Simulation summary

Task: estimate the HSE06 with spin-orbit coupling where it matters, at 300 K result for monoclinic RaGeS3 [P21/c].
Answer: density-of-states mass of the electrons in HSE06 2.46 mₑ

Q: What does r²SCAN+rVV10 with HSE06 band edges give for GaAs(111)B (F-43m) with a Th2N2Te(101) (I4/mmm) overlayer?
A: The valence offset (film less substrate) is -0.914 eV and the conduction offset (film less substrate) is -0.174 eV.

Q: What does r²SCAN+rVV10 with HSE06 band edges give for the MgAl2Se4/BiOBr vdW heterojunction?
A: The electron barrier from the lower sheet into the upper is 1.63 eV.

Task: estimate the r2SCAN result for CoW/amorphous ZrO2 (remark: a learned potential made the glass; this method failed a lab check: effective work function on HfO₂).
Answer: effective work function 4.26 eV

Q: What does r²SCAN+rVV10 with HSE06 band edges give for P21/c La2Si2O7(011) on F-43m GaAs(110)?
A: The valence offset (film less substrate) is -2.99 eV and the conduction offset (film less substrate) is 2.66 eV.

Q: What does r²SCAN+rVV10 give for Pnma MoO3(100) on F-43m CdSe(110)?
A: The work of separation is 0.227 J/m², the shortest distance across is 2.77 Å and the interface dipole is 0.935 eV.

Task: estimate the r2SCAN result for monoclinic Zr4Co2In5 [P2/m].
Answer: largest atomic moment 1.07 μB, magnetisation 0.00 T, size of the spin polarisation at Fermi level 0.00 % and lead of parallel spins over the best other order -35 meV per magnetic atom

Task: estimate the r²SCAN+rVV10 result for an Au(111) (Fm-3m)/Nd2O3(0001) (P-3m1) stack.
Answer: shortest distance across 2.52 Å and interface dipole 0.953 eV

Task: estimate the r²SCAN+rVV10 result for a Ti(10-10) (P63/mmc)/CaCO3(10-14) (R-3c) stack, fit 3.
Answer: shortest distance across 2.05 Å and interface dipole 1.54 eV

Task: estimate the r²SCAN+rVV10 result for Fm-3m CoSi2(111) on P31c Si3N4(10-10).
Answer: shortest distance across 1.69 Å and interface dipole 1.02 eV

Task: estimate the r²SCAN+rVV10 with HSE06 band edges result for the Ta3S2(010) (Aem2)/GeSe(001) (Pnma) interface (remark: this method failed a lab check: a barrier's change between two metals on one substrate).
Answer: electron barrier 1.05 eV and hole barrier 0.277 eV

Q: What does r²SCAN+rVV10 give for I41/amd Sn(100) on P213 RhSi(110), fit 4?
A: The work of separation is 1.50 J/m², the shortest distance across is 2.67 Å and the contact potential is -1.11 eV.

Q: What does r²SCAN+rVV10 give for a KCl(110) (Fm-3m)/CuGaSe2(110) (I-42d) stack?
A: The work of separation is 0.347 J/m², the shortest distance across is 2.33 Å and the interface dipole is -1.71 eV.

Q: What does r²SCAN+rVV10 with HSE06 band edges give for Gd3BiO3(100) (C2/m) with a SrP(10-10) (P-62m) overlayer (remark: 4f levels left out)?
A: The valence offset (film less substrate) is -1.02 eV and the conduction offset (film less substrate) is -0.502 eV.

Q: What does r²SCAN+rVV10 give for P-421c Pd4S(100) on C2/c Rb2PaF7(11-1) (remark: this method failed a lab check: work of separation)?
A: The work of separation is 0.308 J/m².

Task: estimate the HSE06 + spin-orbit coupling result for a Si0.59375Ge0.40625/Si0.9375Sn0.0625 heterostructure (substrate: Si0.9375Sn0.0625(001)).
Answer: electron barrier from the first layer into the second -0.200 eV, hole barrier from the first layer into the second 0.175 eV, theoretical first layer's gap 0.984 eV and theoretical second layer's gap 0.959 eV